{"formula": "titanium tantalum carbide TiTaC2", "sg": "R-3m", "xc": "rev-vdW-DF2", "density of electronic states g(E) within roughly 0.2 eV on either side of the Fermi level [states/eV per atom]": 0.298, "average Fermi velocity [10⁵ m/s]": 6.745}
{"formula": "IrNiGeSi (110) surface", "sg": "Pmm2", "case": "film 4.5 angstroms in thickness", "xc": "r2SCAN+rVV10", "density of electronic states g(E) within roughly 0.2 eV on either side of the Fermi level [states/eV per atom]": 0.584}
{"formula": "NiCu6", "sg": "C2/m", "xc": "PBE", "density of electronic states g(E) within roughly 0.2 eV on either side of the Fermi level [states/eV per atom]": 0.434}
{"formula": "ruthenium", "case": "(001) slab, thickness of about 9 Å, with substitution of the outermost Ru by Ir", "xc": "PBEsol", "density of electronic states g(E) within roughly 0.2 eV on either side of the Fermi level [states/eV per atom]": 1.318}
{"formula": "Zr3Al", "sg": "P63/mmc", "xc": "rSCAN", "density of electronic states g(E) within roughly 0.2 eV on either side of the Fermi level [states/eV per atom]": 0.789}
{"formula": "WGeSi", "case": "(100) slab, thickness of about 8 Å, with substitution of the outermost Ge by C", "xc": "LDA", "density of electronic states g(E) within roughly 0.2 eV on either side of the Fermi level [states/eV per atom]": 0.467}
{"formula": "L10 NiFe (101) surface", "sg": "P4/mmm", "case": "film 10.1 angstroms in thickness", "xc": "r²SCAN", "density of electronic states g(E) within roughly 0.2 eV on either side of the Fermi level [states/eV per atom]": 0.681, "spin polarization near the Fermi level [%]": -59.55, "highest spin magnetic moment among all atomic sites [μ_B]": 3.068}
{"formula": "L10 CoPt", "sg": "P4/mmm", "case": "(110) surface, 9.4 Å film", "xc": "PBEsol", "density of electronic states g(E) within roughly 0.2 eV on either side of the Fermi level [states/eV per atom]": 1.405, "spin polarization near the Fermi level [%]": -70.78, "highest spin magnetic moment among all atomic sites [μ_B]": 2.083}
{"formula": "Pt-Al compound Pt2Al3", "case": "(10-10) slab, ca. 11 Å thick", "xc": "PBEsol", "density of electronic states g(E) within roughly 0.2 eV on either side of the Fermi level [states/eV per atom]": 0.287}
{"formula": "CsCl-type rhodium aluminide (110) surface", "case": "film 12.7 angstroms in thickness", "xc": "WC", "density of electronic states g(E) within roughly 0.2 eV on either side of the Fermi level [states/eV per atom]": 0.329}
{"formula": "Co2AsI (11-20) surface", "sg": "P-6m2", "case": "film 9.0 angstroms in thickness", "xc": "r²SCAN", "density of electronic states g(E) within roughly 0.2 eV on either side of the Fermi level [states/eV per atom]": 0.844}
{"formula": "CuSb2GaSe5", "sg": "P3m1", "xc": "PBE", "density of electronic states g(E) within roughly 0.2 eV on either side of the Fermi level [states/eV per atom]": 0.203}
{"formula": "lithium iron phosphide LiFeP", "sg": "P4/nmm", "case": "(100) face, film 7.3 angstroms in thickness", "xc": "LDA", "remark": "doubtful", "density of electronic states g(E) within roughly 0.2 eV on either side of the Fermi level [states/eV per atom]": 0.835}
{"formula": "Ga-Al compound GaAl2", "sg": "C2/c", "xc": "MS2", "density of electronic states g(E) within roughly 0.2 eV on either side of the Fermi level [states/eV per atom]": 0.376}
{"formula": "L10 PdZn (101) surface", "sg": "P4/mmm", "case": "film 17.7 angstroms in thickness", "xc": "LDA", "remark": "doubtful", "density of electronic states g(E) within roughly 0.2 eV on either side of the Fermi level [states/eV per atom]": 0.277}
{"formula": "HfTaS2Te2", "sg": "P2/m", "xc": "PBE+D3(BJ)", "density of electronic states g(E) within roughly 0.2 eV on either side of the Fermi level [states/eV per atom]": 0.491}
{"formula": "NiO", "sg": "Fm-3m", "case": "(001) surface, 4.1 Å film", "xc": "PBEsol", "remark": "not the ground state; doubtful", "density of electronic states g(E) within roughly 0.2 eV on either side of the Fermi level [states/eV per atom]": 0.540, "spin polarization near the Fermi level [%]": -30.46, "highest spin magnetic moment among all atomic sites [μ_B]": 1.276}
{"formula": "L12 Pd3Fe", "sg": "Pm-3m", "xc": "LDA (VWN)", "density of electronic states g(E) within roughly 0.2 eV on either side of the Fermi level [states/eV per atom]": 1.033, "average Fermi velocity [10⁵ m/s]": 2.795, "spin polarization near the Fermi level [%]": -48.21, "highest spin magnetic moment among all atomic sites [μ_B]": 3.222, "experiment": "ordered moment = 2.7 μB (Cu3Au type, for Fe)"}
{"formula": "sodium cobalt ruthenium oxide Na2CoRuO4", "sg": "C2/m", "xc": "PBEsol", "density of electronic states g(E) within roughly 0.2 eV on either side of the Fermi level [states/eV per atom]": 0.690, "spin polarization near the Fermi level [%]": -72.63, "highest spin magnetic moment among all atomic sites [μ_B]": 2.612}
{"formula": "Rh3Te2", "sg": "Cmcm", "case": "(100) surface, 5.5 Å film", "xc": "PBE", "density of electronic states g(E) within roughly 0.2 eV on either side of the Fermi level [states/eV per atom]": 1.047}
{"formula": "NiAs-type chromium antimonide (11-20) surface", "case": "film 3.9 angstroms in thickness", "xc": "PBE", "density of electronic states g(E) within roughly 0.2 eV on either side of the Fermi level [states/eV per atom]": 0.394, "spin polarization near the Fermi level [%]": 92.10, "highest spin magnetic moment among all atomic sites [μ_B]": 3.667}
{"formula": "strontium silver antimonide SrAg4Sb2", "sg": "R-3m", "case": "(10-10) face, film 5.4 angstroms in thickness", "xc": "PBEsol", "remark": "doubtful", "density of electronic states g(E) within roughly 0.2 eV on either side of the Fermi level [states/eV per atom]": 0.492}
{"formula": "InPbTe2", "sg": "P4/mmm", "case": "(110) surface, 6.3 Å film", "xc": "LDA", "remark": "doubtful", "density of electronic states g(E) within roughly 0.2 eV on either side of the Fermi level [states/eV per atom]": 0.336}
{"formula": "cubic zirconium nitride (001) surface", "case": "film 6.8 angstroms in thickness", "xc": "PBE", "density of electronic states g(E) within roughly 0.2 eV on either side of the Fermi level [states/eV per atom]": 0.320}
{"formula": "HfNbO4", "sg": "P4/mmm", "case": "(101) surface, 11.6 Å film", "xc": "PBE", "density of electronic states g(E) within roughly 0.2 eV on either side of the Fermi level [states/eV per atom]": 0.775}
{"formula": "platinum digermanide (100) surface", "sg": "Pnnm", "case": "film 11.6 angstroms in thickness", "xc": "RPBE", "density of electronic states g(E) within roughly 0.2 eV on either side of the Fermi level [states/eV per atom]": 0.481}
{"formula": "Si5C3 (010) surface", "sg": "Cm", "case": "film 8.0 angstroms in thickness", "xc": "PBEsol", "remark": "doubtful: the cells may differ in a second way, such as a distortion that only some of them made, so their differences needn't come from the stated change", "density of electronic states g(E) within roughly 0.2 eV on either side of the Fermi level [states/eV per atom]": 0.096}
{"formula": "Au-Cu-Sn compound Au2CuSn", "sg": "P4mm", "case": "(110) face, film 7.5 angstroms in thickness", "xc": "PBE", "density of electronic states g(E) within roughly 0.2 eV on either side of the Fermi level [states/eV per atom]": 0.350}
{"formula": "NbVAsP", "sg": "Imm2", "xc": "PBE", "density of electronic states g(E) within roughly 0.2 eV on either side of the Fermi level [states/eV per atom]": 0.331}
{"formula": "Hf2TiSe3Te3", "sg": "Cm", "xc": "vdW-DF-C09", "density of electronic states g(E) within roughly 0.2 eV on either side of the Fermi level [states/eV per atom]": 0.271}
{"formula": "ruthenium palladium germanide RuPdGe2", "sg": "P21", "case": "(100) face, film 14.7 angstroms in thickness", "xc": "PBE", "density of electronic states g(E) within roughly 0.2 eV on either side of the Fermi level [states/eV per atom]": 0.335}
{"formula": "Mo-Pt-Ni compound MoPtNi", "sg": "Imm2", "case": "(100) face, film 6.7 angstroms in thickness", "xc": "r²SCAN", "density of electronic states g(E) within roughly 0.2 eV on either side of the Fermi level [states/eV per atom]": 0.976}